First-principles data

Q: What does r²SCAN give for Ta3ZnN [Cmcm] (at 2 GPa)?
A: The near-Fermi-level density of states (DOS, window half-width ≈ 0.2 eV) is 0.345 states/eV per atom.

Experiment gives Mn3Si (DO3, Fm-3m) an ordered moment of 0.19 μB (for Mn, A,C site).
Q: What does LDA give for Mn3Si [Pm-3n]?
A: The near-Fermi-level density of states (DOS, window half-width ≈ 0.2 eV) is 1.485 states/eV per atom, the spin polarization near the Fermi level is 27.78 % and the maximum atom-resolved spin moment is 0.423 μB.

Task: estimate the GGA-PBEsol result for Mn2Fe3Al4 [P-3m1] (at 12 GPa).
Answer: near-Fermi-level density of states (DOS, window half-width ≈ 0.2 eV) 0.839 states/eV per atom, spin polarization near the Fermi level -24.18 % and maximum atom-resolved spin moment 1.528 μB

Q: What does GGA-PBEsol give for monoclinic AuAsSe [P2_1/m, monoclinic]?
A: The near-Fermi-level density of states (DOS, window half-width ≈ 0.2 eV) is 0.368 states/eV per atom.

Task: estimate the HSE06 result for tetragonal Cs2TaCl4I2 [I4/mmm, tetragonal].
Answer: near-Fermi-level density of states (DOS, window half-width ≈ 0.2 eV) 0.844 states/eV per atom

Task: estimate the HSE12s result for tetragonal Zn2LaSi2 [P4/mmm, tetragonal] (on the lattice of Mg2LaSi2).
Answer: near-Fermi-level density of states (DOS, window half-width ≈ 0.2 eV) 0.242 states/eV per atom

Task: estimate the HISS+SOC result for InSb [P-6m2] (on the lattice of InBi).
Answer: near-Fermi-level density of states (DOS, window half-width ≈ 0.2 eV) 0.455 states/eV per atom and ⟨vF⟩ 11.57 10⁵ m/s

Q: What does r2SCAN+rVV10 give for monoclinic NbSnS2Se2 [C2/m, monoclinic] (+4.5% shear strain between [010] and [001])?
A: The near-Fermi-level density of states (DOS, window half-width ≈ 0.2 eV) is 0.419 states/eV per atom.

Task: estimate the r²SCAN result for rhombohedral CuInSe2 [R-3m, rhombohedral] (-1.5% biaxial strain in the (0001) plane).
Answer: near-Fermi-level density of states (DOS, window half-width ≈ 0.2 eV) 0.446 states/eV per atom, ⟨vF⟩ 4.415 10⁵ m/s, energy relative to the unstrained structure 3.785 meV atom⁻¹ and half-trace of the in-plane stress tensor (compression negative) -2.082 GPa

Task: estimate the GGA-PBEsol result for tetragonal Co2WAl2 [I4/mmm, tetragonal].
Answer: near-Fermi-level density of states (DOS, window half-width ≈ 0.2 eV) 1.431 states/eV per atom, spin polarization near the Fermi level -63.71 % and maximum atom-resolved spin moment 0.748 μB

Q: What does LDA give for tetragonal CuNiO2 [I4_122, tetragonal] (+2% biaxial strain in the (100) plane)?
A: The near-Fermi-level density of states (DOS, window half-width ≈ 0.2 eV) is 0.686 states/eV per atom.

Q: What does GGA-PBEsol give for tetragonal Y2CoNi4Si3 [P-4m2, tetragonal] (on the lattice of Y2CoNi4Ge3)?
A: The near-Fermi-level density of states (DOS, window half-width ≈ 0.2 eV) is 0.836 states/eV per atom, the spin polarization near the Fermi level is -22.73 % and the maximum atom-resolved spin moment is 1.584 μB.

Task: estimate the r²SCAN result for rhombohedral Cr5Ga2C3 [R-3m, rhombohedral] (at 8 GPa).
Answer: near-Fermi-level density of states (DOS, window half-width ≈ 0.2 eV) 0.877 states/eV per atom

Q: What does MGGAC give for BaPt2P [I41/amd]?
A: The near-Fermi-level density of states (DOS, window half-width ≈ 0.2 eV) is 0.270 states/eV per atom.

Q: What does GGA-PBEsol give for orthorhombic FeTi2Si2 [Immm, orthorhombic] (+3% shear strain between [001] and [010])?
A: The near-Fermi-level density of states (DOS, window half-width ≈ 0.2 eV) is 0.722 states/eV per atom, the energy relative to the unstrained structure is 5.141 meV atom⁻¹ and the shear stress component is 4.048 GPa.

Task: estimate the LDA result for orthorhombic HfCoGa2 [Cmcm, orthorhombic].
Answer: near-Fermi-level density of states (DOS, window half-width ≈ 0.2 eV) 0.459 states/eV per atom